When a (001) film of Co3Ru2 (film thickness ~13 Å, {110}-oriented with respect to the parent cubic axes) is calculated with DFT (LDA), the electronic density of states near the Fermi level (within about 0.2 eV) is 1.521 states/eV per atom, the spin polarization near the Fermi level is -16.54 % and the maximum local spin moment is 1.242 μB.

We ran DFT (r2SCAN) on the (110) facet of orthorhombic In2Pt5 (Cccm) (11.9 Å thin film) and found that its electronic density of states near the Fermi level (within about 0.2 eV) is 0.506 states/eV per atom.

We ran DFT (r2SCAN) on the (11-20) facet of rhombohedral V3ZrC4 (R-3m) (7.5 Å thin film) and found that its electronic density of states near the Fermi level (within about 0.2 eV) is 0.462 states/eV per atom.

We ran hybrid DFT (HSE06) on the (100) surface of LaPt2Ge (Pnma) (7.6 Å film) and found that its electronic density of states near the Fermi level (within about 0.2 eV) is 0.492 states/eV per atom.

When orthorhombic Zr3SiN (Cmcm) is calculated with HSEsol, the electronic density of states near the Fermi level (within about 0.2 eV) is 0.364 states/eV per atom.

When trigonal Al5NiPt3 (P3m1) is calculated with DFT (PBEsol), the electronic density of states near the Fermi level (within about 0.2 eV) is 0.489 states/eV per atom.

When the (10-11) surface of CaSn2Bi2 (R-3m) (7.7 Å film) is calculated with SOGGA (remark: doubtful), the electronic density of states near the Fermi level (within about 0.2 eV) is 0.488 states/eV per atom.

We ran DFT (r2SCAN) on the (110) facet of tetragonal Ni2CoV3 (P4/mmm) (3.5 Å thin film) and found that its electronic density of states near the Fermi level (within about 0.2 eV) is 1.326 states/eV per atom.

When tetragonal HgSn2S3 (I4/mmm) is calculated with vdW-DF-cx, the electronic density of states near the Fermi level (within about 0.2 eV) is 0.300 states/eV per atom.

We ran DFT (r2SCAN) on Sr3Mg2Al4 (C2/m) and found that its electronic density of states near the Fermi level (within about 0.2 eV) is 0.514 states/eV per atom.

We ran HISS+SOC on the (110) facet of cubic ZnAuPdSc (F-43m) (6.8 Å thin film) (remark: doubtful: the k-mesh, or the interpolation on it, may be too coarse) and found that its electronic density of states near the Fermi level (within about 0.2 eV) is 0.437 states/eV per atom.

We ran HISS on the (101) facet of tetragonal AlRu2Sc3 (P4/mmm) (6.1 Å thin film) (remark: doubtful) and found that its electronic density of states near the Fermi level (within about 0.2 eV) is 0.498 states/eV per atom.